Relaxed structures from a DFT study of Ti on Y's site in Y2O3 (Ia-3)

They can include metastable forms and reference structures, such as a clean host or a free molecule. Learned potentials proposed many of the starting structures, and made any amorphous part.

A periodic cell (O96TiY63, charge +1), relaxed in HSE06:
160
Lattice="0 -10.5872 -10.5872 10.5872 0 10.5872 -10.5872 -10.5872 0" pbc="T T T"
O -1.536 -11.863 -9.43
O -4.114 -14.278 -9.321
O -6.56 -17.061 -8.984
Y -7.943 -18.528 -7.941
Y -4.945 -15.885 -7.945
Y -2.647 -13.236 -7.938
Y -0.335 -10.601 -7.904
O -6.562 -14.725 -6.901
O -4.023 -11.751 -6.904
O 1.263 -9.415 -6.904
O -6.451 -19.639 -6.569
O -4.139 -17.49 -6.568
O -1.173 -12.198 -6.557
O -8.977 -17.153 -6.457
O -3.686 -14.611 -6.462
O -1.601 -9.327 -6.453
Y -5.296 -13.235 -5.643
Y -0.008 -7.93 -5.64
Y -2.648 -16.225 -5.296
Y -7.942 -15.532 -5.295
Y -2.659 -10.934 -5.286
Y 2.61 -10.253 -5.306
Y -5.296 -18.543 -4.954
Y 0.012 -13.198 -4.958
O -1.592 -14.601 -4.151
O -3.695 -19.908 -4.131
O -6.899 -17.158 -4.14
O 1.61 -11.851 -4.121
O -3.696 -9.321 -4.129
O -1.163 -17.48 -4.026
O -6.458 -14.27 -4.022
O -4.141 -12.192 -4.017
O 1.159 -8.987 -4.033
O -1.165 -6.893 -4.027
O 1.275 -14.724 -3.758
O -4.028 -17.046 -3.695
O -9.318 -14.712 -3.685
O -1.261 -11.747 -3.693
O 4.012 -9.446 -3.702
Y -5.641 -15.888 -2.657
Y -0.34 -15.879 -2.662
Y -2.647 -18.528 -2.646
Y -7.942 -13.236 -2.646
Y -2.648 -13.234 -2.646
Y 2.647 -13.232 -2.647
Y -4.955 -10.59 -2.631
Y 0.346 -10.581 -2.635
Y 5.637 -10.591 -2.646
Y -2.647 -7.941 -2.646
Y 2.646 -7.941 -2.646
Y -0.344 -5.291 -2.647
O -1.268 -20.013 -1.599
O 1.274 -17.036 -1.609
O -4.034 -14.722 -1.6
O 4.023 -11.756 -1.608
O -1.267 -9.423 -1.598
O 1.28 -6.436 -1.591
O -6.57 -11.744 -1.536
O -1.154 -14.277 -1.276
O 1.163 -12.199 -1.271
O -4.132 -8.988 -1.267
O 6.458 -8.989 -1.266
O 4.134 -6.894 -1.26
O -1.599 -17.148 -1.164
O -6.905 -14.617 -1.172
O 3.69 -14.615 -1.18
O -9.43 -12.198 -1.214
O 6.902 -11.862 -1.155
O 1.604 -9.311 -1.153
O -1.6 -6.561 -1.162
O -1.135 -3.684 -1.249
O -3.703 -11.868 -1.142
Y 0.002 -18.528 -0.344
Y -5.308 -13.27 -0.334
Y 5.297 -13.24 -0.349
Y 0.001 -7.926 -0.339
Y 2.651 -16.231 -0.004
Y -2.636 -15.535 -0.007
Y -7.964 -10.987 0.037
Y 2.647 -10.937 0.002
Y -2.647 -10.244 0.003
Y 7.955 -10.248 0.002
Y 2.682 -5.628 0.014
Y -2.634 -4.948 -0.002
Y 0.001 -13.234 0.35
Y -5.292 -7.954 0.346
Y 5.3 -7.952 0.347
Y 0.036 -2.67 0.4
O 1.607 -14.613 1.156
O -1.609 -11.858 1.169
O -6.905 -9.373 1.158
O 3.682 -9.316 1.164
O -3.687 -6.571 1.152
O 6.893 -6.554 1.16
O 1.168 -17.489 1.271
O -4.122 -14.271 1.264
O 4.137 -12.195 1.268
O -1.156 -8.979 1.275
O 9.445 -8.996 1.281
O 1.156 -6.83 1.276
O 1.807 -3.923 1.317
O -6.611 -12.395 1.371
O -1.272 -14.718 1.611
O 1.267 -11.743 1.608
O -4.045 -9.453 1.611
O 6.57 -9.434 1.605
O 4.029 -6.466 1.611
O -1.216 -4.136 1.611
O 1.371 -1.318 1.809
Y 0.349 -15.88 2.646
Y -2.648 -13.233 2.645
Y 2.646 -13.234 2.647
Y -5.694 -10.624 2.624
Y 4.944 -10.589 2.648
Y -2.647 -7.941 2.647
Y 2.648 -7.941 2.648
Y 7.94 -7.941 2.647
Y 5.628 -5.281 2.611
Ti 2.646 -2.647 2.648
Y -0.35 -10.584 2.652
Y 0.399 -5.258 2.67
O 3.922 -3.977 3.485
O -4.08 -11.745 3.684
O 1.265 -9.407 3.691
O -1.25 -6.429 3.684
O 9.31 -6.447 3.689
O 1.317 -3.485 3.922
O 1.155 -14.273 4.026
O -1.181 -12.191 4.028
O 4.124 -8.979 4.024
O 6.435 -6.886 4.013
O 3.484 -1.372 3.976
O 3.685 -11.856 4.138
O -1.608 -9.31 4.142
O 1.61 -6.509 4.136
O 6.829 -4.018 4.137
Y -0.003 -7.927 4.948
Y 5.257 -2.624 4.894
Y -2.661 -10.933 5.296
Y 2.641 -10.238 5.298
Y 7.925 -5.634 5.292
Y 2.669 -4.894 5.258
Y -0.005 -13.229 5.643
Y 5.29 -7.941 5.638
O 3.682 -6.543 6.429
O 8.978 -4.019 6.449
O 1.602 -11.853 6.474
O 4.136 -3.684 6.509
O 6.428 -1.611 6.543
O 1.151 -8.98 6.571
O -1.278 -11.74 6.902
O 4.018 -9.432 6.903
O 6.56 -6.456 6.893
Y 2.646 -7.941 7.941
Y 4.947 -5.296 7.927
Y 7.94 -2.647 7.941
Y 0.345 -10.586 7.954
O 6.57 -4.142 8.98
O 4.141 -6.902 9.31
O 1.61 -9.338 9.453

A periodic cell (O96TiY63, net moment 1 μB), relaxed in HSE06:
160
Lattice="0 -10.5872 -10.5872 10.5872 0 10.5872 -10.5872 -10.5872 0" pbc="T T T"
O -1.571 -11.861 -9.427
O -4.126 -14.276 -9.32
O -6.561 -17.049 -8.982
Y -7.939 -18.53 -7.94
Y -4.944 -15.883 -7.944
Y -2.645 -13.234 -7.942
Y -0.324 -10.61 -7.925
O -6.563 -14.724 -6.901
O -4.026 -11.749 -6.901
O 1.268 -9.418 -6.902
O -6.454 -19.604 -6.566
O -4.139 -17.488 -6.566
O -1.17 -12.196 -6.562
O -8.98 -17.15 -6.454
O -3.689 -14.611 -6.457
O -1.601 -9.324 -6.452
Y -5.294 -13.235 -5.642
Y -0.003 -7.939 -5.641
Y -2.646 -16.226 -5.296
Y -7.941 -15.532 -5.293
Y -2.649 -10.935 -5.291
Y 2.632 -10.264 -5.316
Y -5.298 -18.538 -4.951
Y 0.022 -13.22 -4.97
O -3.692 -19.905 -4.133
O -6.9 -17.155 -4.137
O -1.595 -14.605 -4.147
O 1.608 -11.856 -4.124
O -3.692 -9.32 -4.131
O -1.161 -17.483 -4.024
O -6.455 -14.273 -4.025
O -4.138 -12.193 -4.02
O 1.158 -8.987 -4.029
O -1.162 -6.895 -4.026
O -4.027 -17.043 -3.692
O -9.318 -14.717 -3.688
O 1.273 -14.721 -3.723
O -1.264 -11.746 -3.693
O 4.017 -9.442 -3.698
Y -0.342 -15.877 -2.657
Y -2.648 -18.527 -2.646
Y -5.642 -15.883 -2.648
Y -7.94 -13.233 -2.644
Y -2.647 -13.234 -2.646
Y 2.646 -13.236 -2.649
Y -4.952 -10.592 -2.636
Y 0.347 -10.585 -2.644
Y 5.638 -10.59 -2.648
Y -2.646 -7.942 -2.647
Y 2.646 -7.941 -2.646
Y -0.346 -5.291 -2.645
O -1.27 -20.015 -1.602
O 1.272 -17.037 -1.607
O -4.03 -14.723 -1.6
O 4.023 -11.752 -1.605
O -6.567 -11.747 -1.57
O -1.268 -9.426 -1.601
O 1.276 -6.44 -1.595
O -1.156 -14.275 -1.273
O 1.16 -12.196 -1.268
O -4.134 -8.985 -1.269
O 6.455 -8.986 -1.267
O 4.135 -6.895 -1.264
O -1.146 -3.689 -1.259
O -1.602 -17.149 -1.161
O -6.903 -14.613 -1.169
O 3.689 -14.614 -1.168
O -9.43 -12.199 -1.246
O 6.9 -11.86 -1.155
O 1.605 -9.314 -1.155
O -1.603 -6.563 -1.16
O -3.699 -11.864 -1.146
Y 0.002 -18.529 -0.345
Y -5.317 -13.249 -0.323
Y 5.295 -13.238 -0.349
Y 0.004 -7.93 -0.341
Y 2.65 -16.231 -0.002
Y -2.645 -15.534 -0.002
Y -7.958 -10.977 0.039
Y 2.647 -10.936 0
Y -2.649 -10.242 0.003
Y 7.95 -10.246 0.004
Y 2.661 -5.617 0.023
Y -2.636 -4.945 0
Y 0 -13.234 0.349
Y -5.294 -7.952 0.349
Y 5.295 -7.943 0.348
Y 0.038 -2.664 0.39
O 1.607 -14.612 1.158
O -1.606 -11.858 1.164
O -6.905 -9.341 1.158
O 3.685 -9.319 1.161
O -3.687 -6.567 1.156
O 6.894 -6.558 1.159
O 1.164 -17.486 1.27
O -4.125 -14.272 1.269
O -6.546 -12.287 1.328
O 4.136 -12.195 1.269
O -1.156 -8.98 1.273
O 9.441 -8.992 1.277
O 1.16 -6.865 1.274
O 1.699 -3.966 1.252
O -1.269 -14.72 1.608
O 1.269 -11.745 1.608
O -4.034 -9.442 1.605
O 6.567 -9.432 1.606
O 4.025 -6.463 1.609
O -1.247 -4.137 1.611
O 1.327 -1.252 1.7
Y 0.348 -15.881 2.647
Y -2.649 -13.235 2.649
Y 2.646 -13.234 2.647
Y -5.684 -10.626 2.63
Y 4.944 -10.587 2.647
Y -2.647 -7.941 2.647
Y 2.645 -7.939 2.647
Y 7.94 -7.941 2.647
Y 5.616 -5.271 2.633
Ti 2.646 -2.647 2.647
Y -0.35 -10.585 2.651
Y 0.389 -5.255 2.664
O 3.966 -4.042 3.594
O -4.048 -11.745 3.683
O 1.266 -9.42 3.689
O -1.26 -6.439 3.689
O 9.313 -6.45 3.688
O 1.157 -14.274 4.025
O -1.168 -12.192 4.027
O 4.129 -8.982 4.024
O 6.439 -6.889 4.018
O 1.252 -3.594 3.967
O 3.594 -1.328 4.042
O 3.686 -11.857 4.137
O -1.607 -9.314 4.138
O 1.611 -6.54 4.137
O 6.864 -4.021 4.134
Y -0.001 -7.93 4.945
Y 5.254 -2.63 4.904
Y -2.658 -10.936 5.294
Y 2.643 -10.238 5.296
Y 7.93 -5.636 5.29
Y 2.663 -4.904 5.255
Y -0.003 -13.231 5.644
Y 5.291 -7.939 5.639
O 3.688 -6.554 6.439
O 8.98 -4.021 6.45
O 1.604 -11.854 6.462
O 4.136 -3.683 6.541
O 1.155 -8.981 6.567
O 6.439 -1.605 6.554
O -1.274 -11.743 6.901
O 4.021 -9.432 6.901
O 6.563 -6.454 6.896
Y 2.646 -7.941 7.941
Y 4.944 -5.294 7.93
Y 7.94 -2.647 7.941
Y 0.349 -10.587 7.952
O 6.566 -4.138 8.981
O 4.138 -6.901 9.314
O 1.605 -9.328 9.442

A periodic cell (O96TiY63, charge -1, net moment 2 μB), relaxed in HSE06:
160
Lattice="0 -10.5872 -10.5872 10.5872 0 10.5872 -10.5872 -10.5872 0" pbc="T T T"
O -1.608 -11.858 -9.42
O -4.139 -14.274 -9.318
O -6.563 -17.035 -8.981
Y -7.939 -18.53 -7.938
Y -4.944 -15.882 -7.941
Y -2.645 -13.232 -7.941
Y -0.32 -10.613 -7.937
O -6.565 -14.722 -6.901
O -4.031 -11.746 -6.896
O 1.266 -9.412 -6.898
O -6.46 -19.564 -6.563
O -4.137 -17.486 -6.564
O -1.176 -12.191 -6.559
O -8.985 -17.144 -6.452
O -3.693 -14.612 -6.451
O -1.607 -9.314 -6.445
Y -5.294 -13.235 -5.641
Y -0.001 -7.942 -5.639
Y -2.642 -16.228 -5.296
Y -7.941 -15.534 -5.293
Y -2.646 -10.933 -5.292
Y 2.644 -10.268 -5.32
Y 0.024 -13.234 -4.975
Y -5.3 -18.534 -4.95
O -3.688 -19.906 -4.138
O -6.9 -17.152 -4.137
O -1.602 -14.609 -4.14
O 1.603 -11.854 -4.121
O -3.693 -9.315 -4.132
O -1.156 -17.487 -4.024
O -6.452 -14.279 -4.029
O -4.138 -12.193 -4.023
O 1.152 -8.981 -4.021
O -1.163 -6.895 -4.022
O -4.022 -17.044 -3.691
O -9.319 -14.724 -3.693
O 1.269 -14.713 -3.682
O -1.273 -11.741 -3.687
O 4.021 -9.435 -3.693
Y -0.343 -15.876 -2.653
Y 2.643 -13.234 -2.65
Y 5.64 -10.591 -2.653
Y -2.645 -18.53 -2.647
Y -5.639 -15.882 -2.644
Y -7.938 -13.235 -2.643
Y -2.647 -13.234 -2.647
Y -4.951 -10.593 -2.64
Y 0.345 -10.587 -2.649
Y -2.649 -7.939 -2.646
Y 2.646 -7.941 -2.647
Y -0.347 -5.29 -2.641
O -1.268 -20.02 -1.605
O 1.27 -17.04 -1.604
O -4.021 -14.728 -1.606
O -6.564 -11.756 -1.612
O 4.024 -11.745 -1.601
O -1.272 -9.425 -1.603
O 1.272 -6.446 -1.6
O -1.156 -14.275 -1.27
O -9.428 -12.205 -1.274
O 1.157 -12.19 -1.264
O -4.138 -8.982 -1.269
O 6.456 -8.986 -1.271
O 4.141 -6.901 -1.272
O -1.157 -3.689 -1.265
O -1.601 -17.153 -1.162
O -6.897 -14.615 -1.172
O 3.686 -14.611 -1.156
O -3.692 -11.859 -1.153
O 6.898 -11.858 -1.158
O 1.606 -9.317 -1.156
O -1.606 -6.562 -1.156
Y 0.004 -18.535 -0.346
Y -5.318 -13.234 -0.318
Y 5.293 -13.236 -0.35
Y 0.005 -7.934 -0.344
Y 2.648 -16.23 -0.001
Y -2.648 -15.536 -0.001
Y -7.943 -10.97 0.04
Y 2.647 -10.935 0
Y -2.653 -10.24 0.003
Y 7.947 -10.245 0.006
Y 2.649 -5.614 0.027
Y -2.64 -4.939 0.003
Y -0.001 -13.234 0.348
Y 5.294 -7.94 0.346
Y -5.298 -7.947 0.353
Y 0.039 -2.653 0.382
O 1.608 -14.61 1.159
O -1.601 -11.856 1.158
O -6.908 -9.31 1.16
O 3.69 -9.324 1.158
O -3.689 -6.562 1.159
O 6.9 -6.567 1.152
O 1.602 -4.026 1.17
O 1.158 -17.482 1.269
O -4.119 -14.278 1.266
O -6.45 -12.175 1.268
O 4.134 -12.195 1.271
O -1.158 -8.982 1.271
O 9.435 -8.987 1.273
O 1.166 -6.904 1.27
O -1.264 -14.723 1.603
O 1.27 -11.746 1.608
O -4.026 -9.428 1.604
O 6.564 -9.432 1.607
O 4.027 -6.469 1.604
O -1.278 -4.135 1.615
O 1.27 -1.162 1.604
Y 0.348 -15.881 2.647
Y -2.649 -13.237 2.648
Y 2.646 -13.234 2.647
Y -5.666 -10.621 2.642
Y -0.35 -10.587 2.648
Y 4.945 -10.587 2.647
Y -2.647 -7.941 2.647
Y 2.645 -7.938 2.645
Y 7.94 -7.941 2.647
Y 5.613 -5.268 2.644
Ti 2.646 -2.647 2.648
Y 0.372 -5.26 2.651
O -4.016 -11.746 3.679
O 1.269 -9.433 3.688
O -1.268 -6.453 3.69
O 9.316 -6.449 3.687
O 4.023 -4.132 3.69
O 1.159 -14.273 4.023
O -1.155 -12.194 4.025
O 4.135 -8.987 4.025
O 6.446 -6.895 4.021
O 1.156 -3.706 4.026
O 3.685 -11.858 4.135
O -1.605 -9.319 4.135
O 1.614 -6.571 4.135
O 6.901 -4.023 4.127
O 3.691 -1.268 4.124
Y 0.003 -7.934 4.941
Y 5.254 -2.641 4.912
Y -2.654 -10.942 5.291
Y 2.645 -10.239 5.295
Y 7.933 -5.636 5.288
Y 2.649 -4.911 5.254
Y 0 -13.233 5.644
Y 5.289 -7.934 5.64
O 1.607 -11.857 6.45
O 3.687 -6.559 6.45
O 8.982 -4.023 6.452
O 1.158 -8.984 6.563
O 4.133 -3.676 6.568
O 6.45 -1.605 6.559
O -1.268 -11.747 6.9
O 4.023 -9.429 6.899
O 6.561 -6.449 6.899
Y 2.647 -7.941 7.941
Y 4.938 -5.289 7.931
Y 7.94 -2.647 7.941
Y 0.355 -10.592 7.95
O 6.561 -4.135 8.982
O 4.135 -6.898 9.318
O 1.606 -9.323 9.431

A periodic cell (O96TiY63, charge +1), relaxed in DD-r2SCAN (26.7% exact exchange):
160
Lattice="0 -10.5661 -10.5661 10.5661 0 10.5661 -10.5661 -10.5661 0" pbc="T T T"
O -1.532 -11.839 -9.412
O -4.106 -14.249 -9.303
O -6.546 -17.027 -8.966
Y -7.926 -18.491 -7.925
Y -4.937 -15.853 -7.929
Y -2.642 -13.208 -7.924
Y -0.331 -10.581 -7.89
O -6.549 -14.696 -6.888
O -4.015 -11.727 -6.891
O 1.262 -9.397 -6.891
O -6.437 -19.601 -6.556
O -4.131 -17.455 -6.555
O -1.17 -12.174 -6.545
O -8.959 -17.118 -6.443
O -3.678 -14.581 -6.449
O -1.597 -9.309 -6.44
Y -5.285 -13.208 -5.63
Y -0.007 -7.914 -5.627
Y -2.643 -16.19 -5.285
Y -7.926 -15.502 -5.284
Y -2.653 -10.91 -5.276
Y 2.606 -10.236 -5.297
Y 0.014 -13.173 -4.952
Y -5.286 -18.506 -4.946
O -3.688 -19.868 -4.122
O -6.886 -17.123 -4.132
O -1.589 -14.571 -4.144
O 1.608 -11.829 -4.113
O -3.688 -9.302 -4.121
O -1.161 -17.445 -4.018
O -6.445 -14.241 -4.014
O -4.133 -12.168 -4.008
O 1.157 -8.97 -4.025
O -1.163 -6.879 -4.019
O 1.273 -14.696 -3.751
O -4.02 -17.011 -3.687
O -9.299 -14.682 -3.677
O -1.258 -11.724 -3.686
O 4.004 -9.427 -3.694
Y -5.628 -15.856 -2.651
Y -0.337 -15.847 -2.656
Y -2.642 -18.49 -2.641
Y -7.926 -13.208 -2.641
Y -2.642 -13.208 -2.641
Y 2.641 -13.207 -2.641
Y -4.947 -10.568 -2.626
Y 0.344 -10.56 -2.631
Y 5.624 -10.569 -2.64
Y -2.642 -7.925 -2.641
Y 2.641 -7.924 -2.641
Y -0.342 -5.28 -2.642
O -1.265 -19.972 -1.596
O 1.271 -17.002 -1.605
O -4.026 -14.692 -1.596
O 4.014 -11.733 -1.605
O -1.264 -9.404 -1.595
O 1.278 -6.422 -1.588
O -6.557 -11.719 -1.531
O -1.152 -14.247 -1.274
O 1.16 -12.174 -1.268
O -4.123 -8.97 -1.264
O 6.444 -8.971 -1.263
O 4.125 -6.88 -1.257
O -1.596 -17.113 -1.161
O -6.892 -14.586 -1.169
O 3.683 -14.587 -1.177
O -9.412 -12.173 -1.212
O 6.888 -11.838 -1.152
O 1.601 -9.292 -1.15
O -1.597 -6.548 -1.16
O -1.132 -3.675 -1.247
O -3.696 -11.844 -1.138
Y 0.002 -18.49 -0.341
Y -5.298 -13.242 -0.33
Y 5.286 -13.213 -0.346
Y 0.001 -7.909 -0.336
Y 2.646 -16.196 -0.003
Y -2.632 -15.505 -0.006
Y -7.95 -10.963 0.038
Y 2.642 -10.913 0.002
Y -2.641 -10.225 0.003
Y 7.939 -10.229 0.003
Y 2.675 -5.613 0.015
Y -2.628 -4.94 -0.001
Y 0 -13.207 0.348
Y -5.282 -7.938 0.343
Y 5.289 -7.935 0.345
Y 0.037 -2.666 0.397
O -3.679 -6.558 1.15
O 1.604 -14.584 1.154
O -1.606 -11.834 1.167
O -6.891 -9.353 1.156
O 3.674 -9.297 1.161
O 6.879 -6.54 1.158
O 1.166 -17.455 1.268
O -4.114 -14.241 1.263
O 4.129 -12.171 1.266
O -1.153 -8.96 1.272
O 9.427 -8.978 1.279
O 1.153 -6.815 1.274
O 1.807 -3.913 1.318
O -6.601 -12.373 1.371
O -1.27 -14.688 1.609
O 1.265 -11.719 1.606
O -4.037 -9.434 1.608
O 6.557 -9.415 1.602
O 4.02 -6.452 1.609
O -1.213 -4.128 1.608
O 1.37 -1.318 1.808
Y 0.346 -15.848 2.641
Y -2.643 -13.207 2.642
Y 2.641 -13.208 2.642
Y -5.68 -10.604 2.617
Y -0.348 -10.563 2.647
Y 4.935 -10.567 2.643
Y -2.642 -7.925 2.642
Y 2.641 -7.924 2.642
Y 7.924 -7.925 2.642
Y 5.613 -5.269 2.607
Ti 2.641 -2.641 2.642
Y 0.396 -5.245 2.667
O 3.912 -3.965 3.476
O -4.071 -11.721 3.676
O 1.262 -9.388 3.684
O -1.248 -6.415 3.676
O 9.291 -6.434 3.682
O 1.317 -3.475 3.913
O 1.153 -14.244 4.018
O -1.178 -12.166 4.021
O 4.115 -8.961 4.016
O 6.421 -6.871 4.005
O 3.475 -1.371 3.966
O 3.677 -11.832 4.13
O -1.605 -9.291 4.134
O 1.607 -6.496 4.128
O 6.814 -4.01 4.13
Y -0.002 -7.911 4.941
Y 5.245 -2.617 4.887
Y 2.666 -4.887 5.246
Y -2.656 -10.909 5.285
Y 2.636 -10.219 5.287
Y 7.909 -5.62 5.281
Y -0.004 -13.202 5.631
Y 5.28 -7.925 5.625
O 3.675 -6.53 6.415
O 8.96 -4.011 6.436
O 1.599 -11.829 6.461
O 4.127 -3.676 6.496
O 6.414 -1.608 6.531
O 1.149 -8.961 6.559
O -1.276 -11.715 6.888
O 4.01 -9.413 6.889
O 6.547 -6.443 6.88
Y 0.342 -10.564 7.939
Y 2.641 -7.925 7.925
Y 4.94 -5.285 7.911
Y 7.924 -2.641 7.925
O 6.557 -4.134 8.962
O 4.133 -6.888 9.292
O 1.607 -9.319 9.435

A periodic cell (O96TiY63, net moment 1 μB), relaxed in DD-r2SCAN (26.7% exact exchange):
160
Lattice="0 -10.5661 -10.5661 10.5661 0 10.5661 -10.5661 -10.5661 0" pbc="T T T"
O -1.568 -11.837 -9.409
O -4.118 -14.248 -9.302
O -6.548 -17.015 -8.964
Y -7.923 -18.493 -7.923
Y -4.936 -15.851 -7.928
Y -2.64 -13.207 -7.926
Y -0.321 -10.589 -7.91
O -6.55 -14.694 -6.887
O -4.018 -11.725 -6.888
O 1.265 -9.399 -6.888
O -6.44 -19.565 -6.554
O -4.13 -17.453 -6.552
O -1.168 -12.172 -6.549
O -8.962 -17.115 -6.441
O -3.681 -14.582 -6.444
O -1.598 -9.305 -6.439
Y -5.284 -13.208 -5.629
Y -0.003 -7.923 -5.628
Y -2.641 -16.192 -5.285
Y -7.926 -15.503 -5.282
Y -2.644 -10.911 -5.281
Y 2.627 -10.246 -5.306
Y 0.022 -13.193 -4.963
Y -5.288 -18.501 -4.944
O -3.685 -19.865 -4.125
O -6.887 -17.12 -4.129
O -1.592 -14.575 -4.139
O 1.605 -11.832 -4.115
O -3.685 -9.301 -4.123
O -1.159 -17.448 -4.016
O -6.442 -14.244 -4.017
O -4.13 -12.169 -4.012
O 1.156 -8.968 -4.021
O -1.16 -6.882 -4.018
O -4.019 -17.008 -3.684
O -9.299 -14.687 -3.68
O 1.27 -14.692 -3.715
O -1.262 -11.723 -3.685
O 4.009 -9.423 -3.691
Y -0.34 -15.845 -2.652
Y -2.643 -18.49 -2.64
Y -5.629 -15.851 -2.643
Y -7.925 -13.205 -2.639
Y -2.642 -13.208 -2.641
Y 2.64 -13.21 -2.643
Y -4.945 -10.57 -2.63
Y 0.344 -10.564 -2.639
Y 5.625 -10.569 -2.642
Y -2.641 -7.925 -2.642
Y 2.641 -7.924 -2.641
Y -0.343 -5.281 -2.64
O -1.267 -19.974 -1.599
O 1.269 -17.003 -1.603
O -4.022 -14.693 -1.597
O -6.555 -11.723 -1.567
O 4.015 -11.728 -1.602
O -1.265 -9.407 -1.598
O 1.273 -6.426 -1.591
O -1.154 -14.246 -1.27
O 1.158 -12.171 -1.265
O -4.126 -8.967 -1.266
O 6.442 -8.968 -1.264
O 4.126 -6.881 -1.261
O -1.143 -3.681 -1.256
O -1.599 -17.114 -1.159
O -6.89 -14.583 -1.167
O 3.681 -14.585 -1.165
O -9.412 -12.174 -1.243
O 6.886 -11.836 -1.153
O 1.602 -9.295 -1.153
O -1.6 -6.55 -1.157
O -3.692 -11.84 -1.143
Y 0.002 -18.492 -0.342
Y -5.307 -13.222 -0.32
Y 5.284 -13.211 -0.347
Y 0.003 -7.914 -0.339
Y 2.644 -16.196 -0.001
Y -2.64 -15.504 -0.002
Y -7.943 -10.953 0.04
Y 2.641 -10.912 0
Y -2.643 -10.223 0.003
Y 7.934 -10.227 0.005
Y 2.655 -5.603 0.024
Y -2.631 -4.937 0
Y -0.001 -13.207 0.347
Y -5.284 -7.935 0.347
Y 5.284 -7.926 0.346
Y 0.039 -2.659 0.387
O 1.604 -14.583 1.155
O -1.603 -11.834 1.162
O -6.892 -9.322 1.155
O 3.677 -9.3 1.159
O -3.68 -6.554 1.154
O 6.88 -6.544 1.157
O 1.161 -17.451 1.268
O -4.117 -14.243 1.267
O -6.535 -12.265 1.326
O 4.127 -12.171 1.267
O -1.154 -8.962 1.27
O 9.422 -8.974 1.274
O 1.156 -6.85 1.271
O 1.698 -3.958 1.251
O -1.267 -14.69 1.606
O 1.266 -11.721 1.605
O -4.027 -9.424 1.603
O 6.553 -9.413 1.603
O 4.016 -6.45 1.606
O -1.245 -4.128 1.609
O 1.325 -1.251 1.7
Y 0.346 -15.849 2.642
Y -2.644 -13.208 2.644
Y 2.641 -13.208 2.642
Y -5.671 -10.606 2.624
Y -0.348 -10.564 2.646
Y 4.936 -10.566 2.642
Y -2.642 -7.924 2.642
Y 2.639 -7.922 2.641
Y 7.924 -7.924 2.642
Y 5.603 -5.26 2.628
Ti 2.641 -2.641 2.642
Y 0.386 -5.243 2.66
O 3.957 -4.032 3.584
O -4.04 -11.721 3.676
O 1.263 -9.401 3.682
O -1.257 -6.425 3.681
O 9.295 -6.436 3.681
O 1.154 -14.244 4.017
O -1.166 -12.168 4.02
O 4.12 -8.964 4.016
O 6.426 -6.875 4.01
O 1.25 -3.584 3.958
O 3.584 -1.325 4.033
O 3.678 -11.833 4.129
O -1.604 -9.295 4.13
O 1.607 -6.527 4.129
O 6.85 -4.012 4.127
Y -0.001 -7.914 4.938
Y 5.243 -2.624 4.897
Y 2.658 -4.896 5.244
Y -2.653 -10.912 5.284
Y 2.637 -10.219 5.285
Y 7.914 -5.622 5.28
Y -0.003 -13.204 5.631
Y 5.28 -7.924 5.626
O 1.601 -11.83 6.449
O 3.68 -6.54 6.426
O 8.962 -4.013 6.437
O 4.128 -3.675 6.527
O 6.425 -1.602 6.54
O 1.152 -8.962 6.554
O -1.271 -11.719 6.887
O 4.013 -9.413 6.887
O 6.549 -6.441 6.883
Y 0.345 -10.566 7.936
Y 2.641 -7.925 7.925
Y 4.936 -5.283 7.914
Y 7.924 -2.641 7.925
O 6.553 -4.13 8.963
O 4.129 -6.887 9.296
O 1.602 -9.309 9.424
